DFT results

PbCdCoO4 (space group Imma); r2SCAN+U; VB1–VB2 splitting in the spin channel of the VBM 0.00 eV
KUH2Cl8 (space group P-1); r2SCAN+rVV10; VB1–VB2 splitting in the spin channel of the VBM 1.01 eV; energy offset to the valence-band maximum of the other spin channel 1.05 eV